1. InGaZnO4 [P2/m], Zr on Ga's site, Ga and Zn ordered in rows, charge +1, atom: O with 1 Ga at 1.90 Å, 1 Zr at 2.00 Å and 2 Zn at 2.00 to 2.44 Å, 2.0 Å from the defect: PBEsol ΔSCF on r²SCAN geometries (remark: such values missed their lab check) O 1s binding energy shift with respect to the corresponding site in the pristine bulk 0.44 eV, O 1s core-level binding energy shift relative to the average over O sites in the perfect crystal 0.70 eV